{"formula": "Mg2ZnIn", "sg": "Pmmm", "xc": "DFT-r2SCAN", "width of hyperbolic range [eV]": 0.00, "mean interband ε2 from 800 to 2500 nm": 23}
{"formula": "C4H7GaO8", "sg": "Ibam", "xc": "r2SCAN+rVV10", "distance to the next valence band [eV]": 0.03}
{"formula": "C4H4ClN3", "sg": "P21/c", "xc": "r2SCAN+rVV10 shifted to the HSE06 gap", "refractive index at 589 nm (nearly perpendicular to the bc plane)": 1.66, "refractive index at 589 nm (at 7° from c)": 1.96, "refractive index at 589 nm (along b)": 2.10}
{"formula": "ZrTiRh6", "sg": "P6_3/mmc", "xc": "DFT-r2SCAN", "absorption of a small sphere in water (400 to 700 nm) [μm²/μm³]": 8.6, "absorption of a small sphere in water (700 to 1350 nm) [μm²/μm³]": 3.9}
{"formula": "Y6CoSn2", "sg": "Imm2", "xc": "DFT-r2SCAN", "plasma frequency [eV]": 1.10, "rms Fermi velocity [×10⁵ m/s]": 1.90, "resistivity times mean free path [×10⁻¹⁶ Ω m²]": 93.5, "lowest plasma frequency [eV]": 0.70, "highest plasma frequency [eV]": 1.58, "resistivity times mean free path along best axis [×10⁻¹⁶ Ω m²]": 57.5}
{"formula": "Ba2Sn3Bi4", "sg": "P-1", "xc": "r2SCAN+rVV10", "plasma frequency [eV]": 3.39, "rms Fermi velocity [×10⁵ m/s]": 5.80, "resistivity times mean free path [×10⁻¹⁶ Ω m²]": 27.1, "lowest plasma frequency [eV]": 2.48, "highest plasma frequency [eV]": 4.13, "resistivity times mean free path along best axis [×10⁻¹⁶ Ω m²]": 19.3}
{"formula": "TlHCl2", "sg": "I4/mcm", "xc": "DFT-r2SCAN", "r2SCAN gap without the coupling [eV]": 3.08}
{"formula": "Ba3Mg2Zn", "sg": "P4/mmm", "xc": "DFT-r2SCAN", "remark": "metallic, and in good metals electrons carry most of the heat", "bulk over shear modulus": 1.48, "longitudinal sound speed [km/s]": 3.05, "transverse sound speed [km/s]": 1.82, "mean sound speed [km/s]": 2.02, "Debye temperature [K]": 177, "minimum lattice thermal conductivity [W/(m K)]": 0.32}
{"formula": "Ni2Sn3", "sg": "P6_3/mmc", "xc": "DFT-r2SCAN", "nearest neighbours (Ni–Ni) [Å]": 2.52, "nearest neighbours (Ni–Sn) [Å]": 2.59}
{"formula": "Sc4Cu3In", "sg": "R-3m", "xc": "DFT-r2SCAN", "mean Bader basin volume (Sc) [Å³]": 12.0, "mean Bader basin volume (Cu) [Å³]": 23.3, "mean Bader basin volume (In) [Å³]": 28.8}
{"formula": "AgAu2Sn2", "sg": "Immm", "xc": "DFT-r2SCAN", "theoretical band gap [eV]": 0.00}
{"formula": "CoFe3Sb2(PO4)6", "sg": "R3", "xc": "r2SCAN+U", "mean Bader basin volume (Co) [Å³]": 8.0, "mean Bader basin volume (Fe) [Å³]": 7.6, "mean Bader basin volume (Sb) [Å³]": 20.6, "mean Bader basin volume (P) [Å³]": 2.9, "mean Bader basin volume (O) [Å³]": 15.7}
{"formula": "Mg2Ir3Sn", "sg": "R-3m", "xc": "DFT-r2SCAN", "states at Fermi level with spin-orbit coupling [per eV per atom]": 0.65}
{"formula": "ScIr2Al", "sg": "Fm-3m", "xc": "DFT-r2SCAN", "absorption of a small sphere in water (400 to 700 nm) [μm²/μm³]": 17, "absorption of a small sphere in water (700 to 1350 nm) [μm²/μm³]": 3.3}
{"formula": "Cu2PdTe2Se", "sg": "C2/m", "xc": "DFT-r2SCAN", "interband ε2 (0.5 eV)": 42, "interband ε2 (0.75 eV)": 29, "interband ε2 (1 eV)": 28, "interband ε2 (1.25 eV)": 26, "interband ε2 (1.5 eV)": 28, "interband ε2 (2 eV)": 14}
{"formula": "Ti2ZnIn2", "sg": "Cmmm", "xc": "DFT-r2SCAN", "formation energy [eV per atom]": -0.18}
{"formula": "LiTmSn", "sg": "P6_3mc", "xc": "DFT-r2SCAN", "volume [Å³ per atom]": 22.2}
{"formula": "La2Pd9Ag", "sg": "P4/mmm", "xc": "DFT-r2SCAN", "unscreened plasma energy of free electrons [eV]": 3.47, "least unscreened plasma energy over polarisations [eV]": 3.01, "lowest plasmon [eV]": 9.45, "sunlight absorbed by an opaque piece [%]": 50, "daylight through a 10 nm film [%]": 26, "width of hyperbolic range [eV]": 0.00}
{"formula": "Ti12Sn3Bi", "sg": "Pmmm", "xc": "DFT-r2SCAN", "states at the Fermi level per eV per atom of its element (Ti 3d)": 0.90, "states at the Fermi level per eV per atom of its element (Sn 5s)": 0.014, "states at the Fermi level per eV per atom of its element (Sn 5p)": 0.12, "states at the Fermi level per eV per atom of its element (Bi 6s)": 0.015, "states at the Fermi level per eV per atom of its element (Bi 6p)": 0.11}
{"formula": "Ge3O4", "sg": "P4_2/mbc", "xc": "r2SCAN shifted to the HSE06 gap", "refractive index at long wavelengths": 2.14, "electronic permittivity": 4.58, "refractive index at 589 nm": 2.23, "birefringence at long wavelengths": 0.053, "birefringence at 589 nm": 0.065, "Abbe number": 17}
{"formula": "Sr3ZnAl3Ge2", "sg": "P-62m", "xc": "DFT-r2SCAN", "permittivity at 633 nm (ε1)": -0.98, "permittivity at 633 nm (ε2)": 24}
{"formula": "CsK5I6", "sg": "C2/m", "xc": "r2SCAN shifted to the HSE06 gap + SOC", "onset of direct absorption at 1 per μm [eV]": 4.70, "theoretical onset above band gap [eV]": 0.05, "onset of direct absorption at 10 per μm [eV]": 5.58, "direct absorption at 589 nm [per μm]": 0.00, "efficiency of an ideal solar cell 0.5 μm thick by direct absorption [%]": 0.0}
{"formula": "C5H4MnN2O5", "sg": "P21", "xc": "r2SCAN+rVV10", "mean Bader basin volume (Mn) [Å³]": 10.0, "mean Bader basin volume (C) [Å³]": 7.5, "mean Bader basin volume (O) [Å³]": 16.5, "mean Bader basin volume (N) [Å³]": 14.0, "mean Bader basin volume (H) [Å³]": 2.9}
{"formula": "CeAu2Cd", "sg": "Fm-3m", "xc": "DFT-r2SCAN", "states at the Fermi level per eV per atom of its element (Ce 5d)": 1.51, "states at the Fermi level per eV per atom of its element (Ce 4f)": 0.63, "states at the Fermi level per eV per atom of its element (Au 5d)": 0.099, "states at the Fermi level per eV per atom of its element (Cd 4d)": 0.008}